DFT results

We ran hybrid DFT (HSE06) on Y3ScS4 (Pm-3m) (remark: doubtful: it includes the strain energy of another functional's geometry) and found that its energy of mixing from ScS and YS in the Fm-3m structure is 26.71 meV/atom.